Computed values

optB86b-vdW run on MgZn3Zr4Bi4 (space group I4mm) (remark: doubtful: it includes the strain energy of another functional's geometry) finished: mixing enthalpy with respect to P4/nmm MgZrBi and P4/nmm ZnZrBi = 8.755 meV atom⁻¹